hexagonal Cs2Se2 [P-62m, #189] / an optimally tuned hybrid (PBE-based, with a spin-orbit correction) / calculated excess of the least direct gap over the band gap, by the optimally tuned hybrid 0.20 eV
double perovskite Ba2YSbO6 / an optimally tuned hybrid (PBE-based, with a spin-orbit correction) / calculated excess of the least direct gap over the band gap, by the optimally tuned hybrid 0.00 eV